First-principles data

compound	symmetry	functional	spectral width of the hyperbolic regime [eV]	⟨ε_2^inter⟩ (800–2500 nm)
BaGa₂Pd₂Sr	P3̄m1, trigonal	r2SCAN meta-GGA	0.00	31
MoTi₄V₂	R3̄m, rhombohedral	r2SCAN meta-GGA	0.00	58
AlCaGa₂Pt	Imm2, orthorhombic	r2SCAN meta-GGA	0.00	28
Pd2CuAl	P4/mmm	r2SCAN meta-GGA	0.00	43